SevenNet-0 (machine-learned potential) run on LiGaSSe [I212121, No. 24] finished: bulk modulus = 35 GPa
GFN1-xTB (tight binding) run on zincblende SiGe [F-43m, No. 216], under an applied pressure of 4 GPa finished: bulk modulus = 99 GPa
DFT-LDA run on Bi2O2Se [I4/mmm] finished: bulk modulus = 92 GPa
r2SCAN meta-GGA run on BaCd2Sb2 [P-3m1, No. 164], keeping the BaCd2As2 lattice finished: bulk modulus = 81 GPa
GFN1-xTB (tight binding) run on Bi5SbSe3Te3 [P3m1, No. 156] finished: bulk modulus = 65 GPa
EAM (force field) run on Fe4CoPt2Ni [R3m] finished: bulk modulus = 224 GPa
PET-OMat-S (machine-learned potential) run on Mg4S2SeTe [Imma, No. 74], Imma ordering, 62% unlike pairs finished: bulk modulus = 60 GPa
PET-OMAD-S (machine-learned potential) run on Si3C2Ge [P3m1, No. 156] finished: bulk modulus = 141 GPa